[PET-OMat-S (machine-learned potential)] Ag2Al2S2TeSe (space group P1), P1 order with 58% unlike pairs: energy relative to the P1 order with 67% unlike pairs = 65.20 meV/atom
[DFT-LDA] CdAg2GeTe3S (space group Cm), Cm-ordered, unlike-pair fraction 67% (remark: doubtful: it includes the strain energy of another functional's geometry): energy relative to the P1 order with 67% unlike pairs = 2.710 meV/atom
[MACE-MPA-0+D3(BJ) (machine-learned potential)] In2MgSeSTe2 (space group P1), P1-ordered, unlike-pair fraction 50%: energy relative to the P1 order with 67% unlike pairs = 6.621 meV/atom
[HSE] Al2AgCuS3Te (space group Pm): energy relative to the P1 order with 67% unlike pairs = 74.37 meV/atom
[r2SCAN+D3(BJ)] Zr2HfS5Te (space group P1), P1-ordered, unlike-pair fraction 44%: energy relative to the P1 order with 67% unlike pairs = -0.019 meV/atom
[r²SCAN] In5As2P2Sb (space group P1), P1-ordered, unlike-pair fraction 56%: energy relative to the P1 order with 67% unlike pairs = 1.473 meV/atom
[PET-MAD-S 1.6+D3(BJ) (machine-learned potential)] AgCuGa2Te3Se (space group P1), P1 order with 50% unlike pairs: energy relative to the P1 order with 67% unlike pairs = 42.09 meV/atom
[Stillinger-Weber (force field)] Zn5Te2SSe2 (space group P1), P1-ordered, unlike-pair fraction 39%: energy relative to the P1 order with 67% unlike pairs = 1.555 meV/atom